Simulation summary

r2SCAN meta-GGA gives ThSF2 (space group No. 59) an n-type DOS effective mass of 12 m_e, an effective density of states in the conduction band at 300 K of 1.1e+21 cm⁻³, an E_CB2 − E_CB1 of 0.00 eV, a hole effective mass m_h* of 0.69 m_e, a m*_DOS,h of 0.86 m_e and a valence band effective density of states N_v at 300 K of 2e+19 cm⁻³.
r2SCAN+U+rVV10 predicts that Na2CuPdBr6 (space group No. 14) has a formation energy from the elements of -0.94 eV/atom.
r2SCAN meta-GGA predicts that ZrTi2Pd8 (space group No. 12) has a real part of the relative permittivity at 633 nm of 9.5 and a dielectric loss factor ε″ at 633 nm wavelength of 26.
r2SCAN+U predicts that MnAl2O4 (space group No. 74) has a K/G of 1.95, a longitudinal speed of sound of 9.13 km/s, a shear wave velocity of 5.03 km/s, a mean sound velocity v_m of 5.61 km/s, a Debye temp. of 779 K and a minimum lattice thermal conductivity of 2.3 W/(m·K).